Computed values

formula; symmetry; case; functional; defect formation enthalpy ΔH_f [eV]
trigonal Sc₂InAl₃N₆; P3̄m1; neutral indium-on-scandium antisite (InSc), 48-atom simulation cell, with respect to the elemental phases; PET-OMat-S (machine-learned potential); 4.87